Calculated properties

compound	symmetry	method	theoretical energy band gap [eV]
MgCd2InPd6Si2	R3m	r²SCAN	0.00
CsKPb₂O₃	C2	GW (G0W0@r2SCAN)	2.79